DFT results

ThNb3O9 (P21/m)
functional: r2SCAN
mean Bader charge (Th): 2.84 e
mean Bader charge (Nb): 2.75 e
mean Bader charge (O): -1.23 e

La3Rh2Ge4 (C2/m, no. 12)
functional: r2SCAN
mean Bader charge (La): 1.44 e
mean Bader charge (Rh): -0.82 e
mean Bader charge (Ge): -0.67 e

Sr2LaSbO6 (Fm-3m, no. 225)
functional: r2SCAN
mean Bader charge (Sr): 1.67 e
mean Bader charge (La): 2.09 e
mean Bader charge (Sb): 3.07 e
mean Bader charge (O): -1.41 e

CsCu2AtCl2 (P21/m, no. 11)
functional: r²SCAN+rVV10
mean Bader charge (Cs): 0.85 e
mean Bader charge (Cu): 0.42 e
mean Bader charge (At): -0.26 e
mean Bader charge (Cl): -0.72 e

Zr2MnGa (P4/mmm, no. 123)
functional: r2SCAN
mean Bader charge (Zr): 0.90 e
mean Bader charge (Mn): -0.67 e
mean Bader charge (Ga): -1.13 e

CaAgZn (Ima2, no. 46)
functional: r2SCAN
mean Bader charge (Ca): 1.38 e
mean Bader charge (Ag): -0.85 e
mean Bader charge (Zn): -0.53 e

HfCo6Si4 (P-6m2)
functional: r2SCAN
mean Bader charge (Hf): 1.81 e
mean Bader charge (Co): -0.48 e
mean Bader charge (Si): 0.27 e

K5AuAs2 (P63/mmc, no. 194)
functional: r²SCAN+rVV10
mean Bader charge (K): 0.73 e
mean Bader charge (Au): -0.80 e
mean Bader charge (As): -1.43 e

Cs2NaGaP2 (Ibam, no. 72)
functional: r²SCAN+rVV10
mean Bader charge (Cs): 0.69 e
mean Bader charge (Na): 0.80 e
mean Bader charge (Ga): 0.76 e
mean Bader charge (P): -1.47 e

ErAu3Al7 (R-3c)
functional: r2SCAN
mean Bader charge (Er): 1.65 e
mean Bader charge (Au): -3.75 e
mean Bader charge (Al): 1.37 e

CaRu4B4 (P42/n, no. 86)
functional: r2SCAN
mean Bader charge (Ca): 1.43 e
mean Bader charge (Ru): -0.12 e
mean Bader charge (B): -0.24 e

C21H13N3O2 (P-1, no. 2)
functional: r²SCAN+rVV10
mean Bader charge (C): 0.21 e
mean Bader charge (H): 0.07 e
mean Bader charge (O): -1.19 e
mean Bader charge (N): -1.00 e